DFT results

* Pb4Cd2Se3S3 (C2): LDA (remark: doubtful: it includes the strain energy of another functional's geometry) E_mix (ref. Pb2CdS3 and Pb2CdSe3, both Immm) 6.336 meV/atom